r2SCAN on r2SCAN+rVV10 geometries predicts that a free-standing (111) film of 6 cation layers cut from polar orthorhombic (Pca21) ZrO2 (polar axis c, with 1 × (OH⁻ added on the positive face and H⁺ added on the negative face), doped with 1 Al for Zr and 1 interstitial H per 46 Å² cell, dopants in the outermost cation layer at the polarization's negative face) (remark: the same calculation in r2SCAN+rVV10 missed its lab check; includes a lasting rearrangement of the host) has a dopant site energy relative to the mid-film position (negative = more stable) of -1.126 eV per Al.